Simulation summary

| formula | method | remark | result |
|---|---|---|---|
| tetragonal TiAl (101)/L-Mg$_2$NF (100) interface | r2SCAN+rVV10 | - | minimum atom–atom distance between film and substrate 1.94 angstrom; interface dipole 1.81 eV |
| I41/amd Mo2N(001) on P4/mmm FePt(001) | r2SCAN+rVV10 | - | work of interfacial separation 3.97 J/m2; minimum atom–atom distance between film and substrate 2.20 angstrom; Φ(Mo$_2$N) − Φ(FePt) -0.86 eV |
| Hg0.0625Cd0.9375S/InP on GaP0.375Sb0.625(110) | HSE06+SOC | this method failed a lab check: barrier for electrons | conduction band lineup (InP measured from Hg$_{0.0625}$Cd$_{0.9375}$S) 0.285 eV |
| Bi$_3$Se$_4$ homobilayer | r2SCAN+rVV10 | - | normal interface stiffness (K$_{nn}$) 32.4 GPa/nm; tangential stiffness 17.0 GPa/nm; spacing between the closest atomic planes of the two layers 2.689 angstrom |
| Fm-3m PtSn2(111) on Fm-3m HfO2(111) | r2SCAN+rVV10 with HSE06 band edges | this method failed a lab check: a barrier's change between two metals on one substrate | Schottky barrier height for electrons 1.65 eV; Schottky barrier height for holes 3.78 eV |
| V2C on 6H-SiC(000-1) | DFT (r2SCAN) | - | areal energy density of the interface 2.67 J/m2 |
| Pm-3m PrB6(111) on Fd-3m Si(111) | r2SCAN+rVV10 | - | minimum atom–atom distance between film and substrate 2.11 angstrom |
| tetragonal LaOBr (001)/fcc Rh (100) interface | r2SCAN+rVV10 | this method missed its lab check | out-of-plane static dielectric constant of the film 11.1 |
| CsCl-type TbZn (110)/rhombohedral Bi$_2$Se$_3$ (0001) interface | r2SCAN+rVV10 | - | minimum atom–atom distance between film and substrate 2.54 angstrom; interface dipole -1.05 eV |
| ZrGe on GaAs(001) | r2SCAN with HSE06 band edges | this method failed its lab check | Schottky barrier height for electrons 0.74 eV; Schottky barrier height for holes 0.49 eV |
| α-B$_6$O (0001) contacted by monoclinic MoO$_2$ (010) | r2SCAN+rVV10 with HSE06 band edges | this method failed a lab check: a barrier's change between two metals on one substrate | Schottky barrier height for electrons 0.22 eV; Schottky barrier height for holes 2.59 eV |
| cubic SiGe (110)/cubic Dy$_2$O$_3$ (110) interface | r2SCAN+rVV10 | - | work of interfacial separation 1.88 J/m2; minimum atom–atom distance between film and substrate 1.68 angstrom; interface dipole 2.48 eV |